DFT results

* Nb2CN (Cmc21), S substituting for N, 1 in 8: PBEsol density of states within about 0.4 eV of the Fermi level 0.489 states/eV per atom
* Cd2GeAs4 (Pnma), substitutional lead impurity at the cadmium site, 1 in 8: mBEEF (remark: doubtful: it includes the strain energy of another functional's geometry) substitution energy 0.89 eV
* ordered Zr0.5Ti0.5CuSi2 (P4mm): LDA density of states within about 0.4 eV of the Fermi level 0.407 states/eV per atom
* La2PbI2 (P-3m1), 2D sheet, 3 layers: LDA electron affinity 4.59 eV
* YIr2 (P63/mmc): PBEsol density of states within about 0.4 eV of the Fermi level 0.583 states/eV per atom
* CdHg2Zn3S6 (P3m1), neutral cadmium interstitial, 48-atom cell: r2SCAN calculated widest gap near the Fermi level 0.416 eV, calculated gap between filled and empty levels 0.416 eV
* Zr6NO (P-31c), neutral nitrogen vacancy defect, 32-atom cell, from the pure elements: HSE06 (remark: doubtful: it includes the strain energy of another functional's geometry) formation energy 4.02 eV
* V2AlN (R-3m), neutral Al vacancy, 28-atom cell: r2SCAN density of states within about 0.4 eV of the Fermi level 0.887 states/eV per atom
* HfZr2Pd4As4 (P1), neutral palladium vacancy defect (site 1 of 4), 33-atom cell, from the pure elements: PBEsol formation energy 1.43 eV
* Zr6GaSb2 (P-62m): PET-MAD-S 1.6 (machine-learned potential) formation energy -0.72 eV/atom
* Y6P5As (C2/m): r2SCAN lattice constant a 6.990 Å, lattice constant b 12.11 Å, lattice constant c 6.990 Å
* SrS6 (C2/c): r2SCAN (remark: doubtful) lattice constant c 9.138 Å